DFT results

* Rh2RuO6 (No. 136): r²SCAN magnetization 0.005 T, spin polarization P at the Fermi energy -45 %
* YCo3O6 (No. 12): r2SCAN+U shortest Co–O bond length 1.91 Å, shortest Y–O bond length 2.27 Å
* Zr5Ge2Te (I4/mcm): r²SCAN per-atom electron population of the occupied Te(5s) states 1.6, Te 5s-band center vs. E_F (occupied states) -12.95 eV, per-atom electron population of the occupied Te(5p) states 4.1, Te 5p-band center vs. E_F (occupied states) -4.94 eV
* Rb4RhAsCl12 (No. 123): HSE calculated E_gap 0.08 eV
* ordered Ba1.5Ca0.5Si (No. 72): GW (G0W0@HSE06) calculated smallest direct band-gap energy E_g,dir 0.46 eV, Z_VBM 0.70, renormalisation factor Z at the conduction-band minimum 0.72, calculated energy gap including spin-orbit interaction 0.46 eV, calculated direct band gap with SOC 0.46 eV
* Ra3MnTa2O9 (No. 164): r2SCAN+U total magnetic moment per atom 0.00 μ_B/atom
* Na2TlAcBr6 (No. 146): r2SCAN+rVV10 electron effective mass 1.80 m₀
* Ge3Si2O(PO4)6 (No. 163): r2SCAN+SOC r2SCAN-calculated gap including spin-orbit effects 5.36 eV
* Nb2VSe4 (C2/m): r²SCAN Fermi-level DOS projected onto Nb 4d orbitals (per eV per Nb atom) 0.54, Fermi-level DOS projected onto V 3d orbitals (per eV per V atom) 0.60, Fermi-level DOS projected onto Se 4p orbitals (per eV per Se atom) 0.097
* SrPuN2 (No. 166): r²SCAN unsigned quadrupole coupling constant (QCC) of N 0.601 MHz, max. NQR freq. (N) 0.451 MHz
* NiRh18Zn10B8 (P4/mbm): r²SCAN per-atom electron population of the occupied B(2p) states 2.4, B 2p-band center vs. E_F (occupied states) -4.86 eV
* RbTlSiS3 (No. 12): r2SCAN+rVV10 m*_h,b 0.55 m₀, m_h at 17° to [001] 2.1 m₀, effective mass of holes at 17° to the bc-plane normal 2.8 m₀